1. zircon-type ZrSiO4, point defect Br_O: r2SCAN with HSE06 band edges (remark: this method missed its lab check on levels) zero phonon line (hole capture at charge -1) 4.68 eV, relaxation energy (hole capture at charge -1) 1.55 eV, mean phonon energy (hole capture at charge -1) 83 meV, lower bound on the Huang Rhys factor (hole capture at charge -1) 18.6, classical barrier to nonradiative capture (hole capture at charge -1) 1.58 eV, emission width at 300 K (hole capture at charge -1) 0.88 eV
2. CaF2 (calcium fluoride) in Fm-3m, point defect Sn_Ca: r2SCAN with HSE06 band edges zero phonon line (electron capture at charge +2) 4.97 eV, relaxation energy (electron capture at charge +2) 2.20 eV, mean phonon energy (electron capture at charge +2) 58 meV, lower bound on the Huang Rhys factor (electron capture at charge +2) 37.7, classical barrier to nonradiative capture (electron capture at charge +2) 0.87 eV, emission width at 300 K (electron capture at charge +2) 0.94 eV
3. cubic SrTiO3, point defect Co_Ti: hybrid DFT (HSE06) (remark: this method missed its lab check on levels) zero phonon line (electron capture at charge -1) 1.72 eV, relaxation energy (electron capture at charge -1) 0.99 eV, mean phonon energy (electron capture at charge -1) 79 meV, classical barrier to nonradiative capture (electron capture at charge -1) 0.13 eV, emission peak if radiative (electron capture at charge -1) 0.73 eV, emission width at 300 K (electron capture at charge -1) 0.69 eV
4. cubic BN, point defect Mg_B: hybrid DFT (HSE06) (remark: not checked against measurements) zero phonon line (electron capture at charge 0) 4.97 eV, relaxation energy (electron capture at charge 0) 0.43 eV, mean phonon energy (electron capture at charge 0) 138 meV, lower bound on the Huang Rhys factor (electron capture at charge 0) 3.1, classical barrier to nonradiative capture (electron capture at charge 0) 12.09 eV, emission peak if radiative (electron capture at charge 0) 4.54 eV
5. trigonal YOF, point defect S_O: hybrid DFT (HSE06) (remark: a charge may not be stable; the carriers may be the host's own) zero phonon line (hole capture at charge -1) 6.05 eV, relaxation energy (hole capture at charge -1) 1.08 eV, mean phonon energy (hole capture at charge -1) 59 meV, lower bound on the Huang Rhys factor (hole capture at charge -1) 18.3, classical barrier to nonradiative capture (hole capture at charge -1) 5.75 eV, emission peak if radiative (hole capture at charge -1) 4.98 eV
6. rhombohedral MoS2, point defect Ge_Mo: hybrid DFT (HSE06) zero phonon line (electron capture at charge -1) 0.70 eV, relaxation energy (electron capture at charge -1) 0.05 eV, emission peak if radiative (electron capture at charge -1) 0.65 eV, emission width at 300 K (electron capture at charge -1) 0.12 eV
7. hexagonal La2O3 in P-3m1, Ce on La's site: r2SCAN with HSE06 band edges (remark: not checked against measurements) zero phonon line (hole capture at charge 0) 3.10 eV, relaxation energy (hole capture at charge 0) 0.98 eV, mean phonon energy (hole capture at charge 0) 55 meV, lower bound on the Huang Rhys factor (hole capture at charge 0) 17.7, classical barrier to nonradiative capture (hole capture at charge 0) 1.15 eV, emission width at 300 K (hole capture at charge 0) 0.62 eV
8. polar orthorhombic HfO2 in Pca21, hafnium-site vanadium: r2SCAN with HSE06 band edges (remark: this method missed its lab check on levels) zero phonon line (electron capture at charge 0) 3.42 eV, relaxation energy (electron capture at charge 0) 1.35 eV, mean phonon energy (electron capture at charge 0) 68 meV, lower bound on the Huang Rhys factor (electron capture at charge 0) 19.9, classical barrier to nonradiative capture (electron capture at charge 0) 0.80 eV, emission width at 300 K (electron capture at charge 0) 0.76 eV
9. monoclinic ZrO2, point defect Cr_i: DD-RSH-CAM (remark: a lower state may be missing; this method missed its lab check on levels) zero phonon line (electron capture at charge +3) 3.47 eV, relaxation energy (electron capture at charge +3) 1.69 eV, mean phonon energy (electron capture at charge +3) 58 meV, lower bound on the Huang Rhys factor (electron capture at charge +3) 29.2, classical barrier to nonradiative capture (electron capture at charge +3) 0.47 eV, emission peak if radiative (electron capture at charge +3) 1.78 eV
10. cubic Y2O3 in Ia-3, Ir on Y's site, on the 8a site with 6 O neighbours at a mean 2.28 Å: DD-RSH-CAM zero phonon line (electron capture at charge +1) 3.64 eV, relaxation energy (electron capture at charge +1) 1.06 eV, mean phonon energy (electron capture at charge +1) 72 meV, lower bound on the Huang Rhys factor (electron capture at charge +1) 14.8, classical barrier to nonradiative capture (electron capture at charge +1) 1.57 eV, emission peak if radiative (electron capture at charge +1) 2.58 eV
11. ZnInGaO4 in R3m, Mg on Ga's site: hybrid DFT (HSE06) (remark: a lower state may be missing; a charge may not be stable; not checked against measurements) zero phonon line (electron capture at charge 0) 2.47 eV, relaxation energy (electron capture at charge 0) 1.44 eV, mean phonon energy (electron capture at charge 0) 42 meV, lower bound on the Huang Rhys factor (electron capture at charge 0) 34.2, classical barrier to nonradiative capture (electron capture at charge 0) 0.18 eV, emission peak if radiative (electron capture at charge 0) 1.03 eV
12. 2H-WSe2 in P63/mmc, point defect Sn_W: hybrid DFT (HSE06) zero phonon line (electron capture at charge 0) 0.95 eV, relaxation energy (electron capture at charge 0) 0.06 eV, emission peak if radiative (electron capture at charge 0) 0.88 eV, emission width at 300 K (electron capture at charge 0) 0.13 eV
13. GeAsSe in Pnna, interstitial Si: r2SCAN+rVV10 with HSE06 band edges (remark: a lower state may be missing; the guest may have taken a host atom's site) zero phonon line (electron capture at charge +1) 1.25 eV, relaxation energy (electron capture at charge +1) 0.18 eV, emission width at 300 K (electron capture at charge +1) 0.23 eV
14. AlSb (aluminum antimonide), point defect B_i: r2SCAN+rVV10 with HSE06 band edges (remark: a lower state may be missing; the guest may have taken a host atom's site; a charge may not be stable) zero phonon line (electron capture at charge +1) 0.92 eV, relaxation energy (electron capture at charge +1) 0.76 eV
15. wurtzite CdSe in P63mc, point defect Mo_Cd: DD-RSH-CAM zero phonon line (electron capture at charge +2) 1.13 eV, relaxation energy (electron capture at charge +2) 0.50 eV, mean phonon energy (electron capture at charge +2) 22 meV, lower bound on the Huang Rhys factor (electron capture at charge +2) 22.9, classical barrier to nonradiative capture (electron capture at charge +2) 0.19 eV, emission peak if radiative (electron capture at charge +2) 0.63 eV
16. diamond-cubic Ge in Fd-3m, Pd on Ge's site: r2SCAN with HSE06 band edges (remark: an unsure finite-size correction; this method missed its lab check on levels) zero phonon line (hole capture at charge -1) 0.46 eV, relaxation energy (hole capture at charge -1) 0.11 eV, mean phonon energy (hole capture at charge -1) 23 meV, lower bound on the Huang Rhys factor (hole capture at charge -1) 4.7, classical barrier to nonradiative capture (hole capture at charge -1) 0.29 eV, emission width at 300 K (hole capture at charge -1) 0.18 eV